Computed values

HSE gives an O vacancy with added H near the interface of monoclinic HfO2(001) on amorphous SiO2 (0.5 Å into the monoclinic HfO2 from interface 2) (remark: one site in one model; a metastable level; the passivant doesn't stay bonded at the defect; includes a wider rearrangement of the stack; its depth differs with its charge; this method missed its lab check) a thermodynamic transition level ε(+3/+2) referenced to the valence band maximum of monoclinic HfO2 of 3.11 eV and a thermodynamic transition level ε(+2/+1) referenced to the valence band maximum of monoclinic HfO2 of 2.04 eV.